First-principles data

A recoiling Sb atom in Sb2Te3 (tetradymite structure, bonded to 6 Te, 140-atom cell at 0 K, at r2SCAN+rVV10's lattice, kicked along [-0.49 -0.51 1 -0.26], 24° from pointing at a bonded neighbour, on a line that passes 1.3 Å from the Te atom 2.9 Å ahead, one trajectory after a recoil of 13.1 eV) was studied in r2SCAN molecular dynamics, where its residual misplaced atom count (interstitial, shifted or anti-site) equals 2, its N_repl (same-species replacements) equals 1 and its final PKA displacement equals 4.1 angstrom.